Calculated properties

- thermal ALD of Mo on Mo(111) from MoF6, then NH3, doses: 10 Pa for 2 s then 100 Pa for 10 s, with 5 s purges: a mean-field microkinetic model on optB88-vdW//rev-vdW-DF2 (worse than guessing on published processes) (remark: this model missed its lab check; saturation is unsure, as dense layers rebuild the surface; etching; that may be false, as this functional puts deposition too far uphill) net Mo growth per cycle (300 °C) -4.0 atoms/nm², net Mo growth per cycle (400 °C) -5.1 atoms/nm²
- diamond(111), with one H on each top C atom, ordered monolayer of the alkene C10H20 (C-H* + R-CH=CH2 → C-CH2CH2R*, R = octyl): rev-vdW-DF2 (remark: not checked against measurements; a small difference, which magnifies errors) reaction energy per added molecule (on going from 3.65 to 4.56 per nm², negative if favourable) -1.4 eV, reaction energy per added molecule (on going from 4.56 to 5.21 per nm², negative if favourable) -0.8 eV
- AlSb (F-43m) with Se on 6.25% of the Sb sites (1.1×10²¹ cm⁻³), periodic array of neutral dopants, at the undoped r2SCAN+rVV10 lattice, no spin-orbit coupling: r²SCAN (remark: not checked against measurements) shift on doping of the lowest level into which the conduction band edge splits -0.143 eV, spectral weight of the lowest level into which the conduction band edge splits 63 %, shift on doping of the second-lowest level into which the conduction band edge splits 0.099 eV, spectral weight of the second-lowest level into which the conduction band edge splits 32 %
- a-In-Ga-O (cation ratio In:Ga = 1:1), O atom (neighbours Ga at 1.99 Å (which has 5 O), In at 2.15 Å (5 O), In at 2.18 Å (6 O), In at 2.45 Å (5 O); 2.8 Å from the defect) at an O vacancy (charge +2; the missing O was bonded to 3 In; nearest metals In at 2.7 Å, In at 2.7 Å, Ga at 2.8 Å, In at 2.9 Å and In at 3.2 Å): r²SCAN with a full core hole (remark: such values missed their lab check; a learned potential made the glass) shift of the onset of the O K-edge absorption (relative to the same atom without the defect) -0.07 eV, shift of the centroid of the O K-edge absorption (relative to the same atom without the defect) -0.13 eV
- MgO (Fm-3m), B on Mg's site next to interstitial H, charge +1, spin 1/2, about Cs symmetry, nucleus: O with 1 B at 1.47 Å and 4 Mg at 2.12 to 2.24 Å, 1.47 Å from the atom with the most spin: HSE (remark: this charge is never the stable one) principal ¹⁷O hyperfine value (smallest in size) -12.8 MHz, principal ¹⁷O hyperfine value (middle in size) -12.9 MHz, principal ¹⁷O hyperfine value (largest in size) -28.7 MHz, core-polarization part of the isotropic ¹⁷O hyperfine coupling 3.20 MHz
- hydrogenated amorphous silicon carbide (a-SiC:H, 42 at.% H, Si40C44H60 cell), reaction Si-CH3 + H2S → Si-SH + CH4 of one molecule with one Si-CH3 bond, at one 1.85 Å bond picked for a low transition state, with the attacked Si bonded to 4 C, and the leaving C to 3 H and 1 Si at angles of 105°, 111° and 116° to the bond: rev-vdW-DF2 on r²SCAN+rVV10 geometries (remark: not checked against measurements; the glass is a bond-switching model) energy of the molecule beside the bond before it reacts (relative to the free gas and the empty glass) 0.12 eV
- the gas-phase dissociative ionization e⁻ + NiF(iPr-amd) → NiF + iPr-amd⁺ (rearranged) + 2 e⁻, iPr-amd: N,N'-diisopropylacetamidinato: r²SCAN-D4//ωB97X-D3(BJ) (remark: not checked against measurements; an electronic state is unsure) thermochemical threshold energy at 0 K 9.81 eV
- WC (P-6m2), WC-type structure, in uniaxial strain normal to (11-20), lateral lattice held: r²SCAN lowest phonon frequency (over a small supercell's wavevectors without the translations, negative if imaginary, at 21% tensile strain) 2.56 THz